First-principles data

According to ωB97M-V/SMD//B3LYP-D4, the aqueous cleavage of the Si-Si bond of SiF3-Si(SiH3)(GeH3)2 (a cluster model of SiGe) by HF2⁻ (3 further explicit waters, etchant at 1 mol/L, associative path) (remark: this method missed its lab check; a lower path may exist) has an overall free-energy barrier ΔG‡ (25 °C, largest climb from the reactants or any earlier minimum) of 31.7 kJ/mol and a log10 k (Eyring, per bond, k in s⁻¹, 25 °C, 1 M etchant) of 7.2.